{"compound": "Pb2BrCl3", "space_group": "Pn-3m", "method": "r²SCAN+rVV10", "net magnetic moment μ [Bohr magnetons per atom]": 0.00}
{"compound": "magnesium metavanadate", "space_group": "#5", "method": "r²SCAN+rVV10", "net magnetic moment μ [Bohr magnetons per atom]": 0.00}
{"compound": "Sc2CCl2", "space_group": "R-3m", "method": "vdW-DF3-opt2", "net magnetic moment μ [Bohr magnetons per atom]": 0.00}
{"compound": "LaCo2B2N", "space_group": "#139", "method": "r²SCAN", "net magnetic moment μ [Bohr magnetons per atom]": 0.00}
{"compound": "KNi3InS2", "space_group": "#166", "method": "r²SCAN", "net magnetic moment μ [Bohr magnetons per atom]": 0.00}
{"compound": "CsHgScTe3", "space_group": "Cmcm", "method": "r²SCAN", "net magnetic moment μ [Bohr magnetons per atom]": 0.00}
{"compound": "lithium fluoroborate", "space_group": "#82", "method": "r²SCAN+rVV10", "net magnetic moment μ [Bohr magnetons per atom]": 0.00}
{"compound": "low-temperature trithallium lead pentabromide", "method": "r²SCAN+rVV10", "net magnetic moment μ [Bohr magnetons per atom]": 0.00}
{"compound": "Sr6CaH12Br2", "space_group": "#174", "method": "GGA-PBEsol", "net magnetic moment μ [Bohr magnetons per atom]": 0.00}
{"compound": "RaHfSeS2", "space_group": "I4/mcm", "method": "r²SCAN+rVV10", "net magnetic moment μ [Bohr magnetons per atom]": 0.00}
{"compound": "NbSiTe", "space_group": "#129", "method": "vdW-DF3-opt2", "net magnetic moment μ [Bohr magnetons per atom]": 0.00}
{"compound": "Na2Be2O3", "space_group": "#12", "method": "r²SCAN", "net magnetic moment μ [Bohr magnetons per atom]": 0.00}
{"compound": "Au4SnSb3", "space_group": "Imm2", "method": "r²SCAN", "net magnetic moment μ [Bohr magnetons per atom]": 0.00}
{"compound": "Ni2Ga3", "space_group": "#164", "method": "r²SCAN", "net magnetic moment μ [Bohr magnetons per atom]": 0.00}
{"compound": "K3Sc2V3O12", "space_group": "#15", "method": "r²SCAN", "net magnetic moment μ [Bohr magnetons per atom]": 0.00}
{"compound": "HfNbCS2", "space_group": "P3m1", "method": "optB86b-vdW", "net magnetic moment μ [Bohr magnetons per atom]": 0.00}
{"compound": "BaLaInTe3", "space_group": "#44", "method": "HSE", "net magnetic moment μ [Bohr magnetons per atom]": 0.00}
{"compound": "BeSiP2", "space_group": "#33", "method": "r²SCAN", "net magnetic moment μ [Bohr magnetons per atom]": 0.00}
{"compound": "NeCs2PdI6", "space_group": "#225", "method": "r²SCAN+rVV10", "net magnetic moment μ [Bohr magnetons per atom]": 0.00}
{"compound": "Sc3TlN", "space_group": "Pm-3m", "method": "r²SCAN", "net magnetic moment μ [Bohr magnetons per atom]": 0.00}
{"compound": "TlCdAsTe3", "space_group": "#160", "method": "r²SCAN", "net magnetic moment μ [Bohr magnetons per atom]": 0.00}
{"compound": "dirubidium trisulfide", "space_group": "#36", "method": "r²SCAN+rVV10", "net magnetic moment μ [Bohr magnetons per atom]": 0.00}
{"compound": "Sr2MgGe2", "space_group": "#127", "method": "r²SCAN", "net magnetic moment μ [Bohr magnetons per atom]": 0.09}
{"compound": "BaSn3Te2S2", "space_group": "#6", "method": "r²SCAN", "net magnetic moment μ [Bohr magnetons per atom]": 0.00}
{"compound": "YSBr", "space_group": "#59", "method": "HSE06+D3", "net magnetic moment μ [Bohr magnetons per atom]": 0.00}
{"compound": "NaBiTeS", "space_group": "#160", "method": "vdW-DF3-opt2", "net magnetic moment μ [Bohr magnetons per atom]": 0.00}
{"compound": "magnesium tin nitride", "space_group": "#115", "method": "HSE", "net magnetic moment μ [Bohr magnetons per atom]": 0.00}
{"compound": "LiPd", "space_group": "#227", "method": "r²SCAN", "net magnetic moment μ [Bohr magnetons per atom]": 0.00}
{"compound": "Zr2Si2AsTe", "space_group": "P4mm", "method": "r²SCAN+rVV10", "net magnetic moment μ [Bohr magnetons per atom]": 0.00}
{"compound": "Ni6SiTe2", "space_group": "#107", "method": "r²SCAN", "remark": "the magnetic order is undecided", "net magnetic moment μ [Bohr magnetons per atom]": 0.02}
{"compound": "tetragonal CsAuCl3 perovskite", "space_group": "I4/mmm", "method": "r²SCAN+rVV10", "net magnetic moment μ [Bohr magnetons per atom]": 0.00}
{"compound": "sodium tin tribromide", "space_group": "#161", "method": "r²SCAN+rVV10", "net magnetic moment μ [Bohr magnetons per atom]": 0.00}